Computed values

FeMo [P4/mmm], 3 + 3 superlattice by DFT-PBE -> magnetic moment per atom 1.03 μB per atom
SnSeTe, sheet, two layers, parallel, Te over Te by DFT (LDA) (remark: doubtful) -> vacuum work function 5.61 eV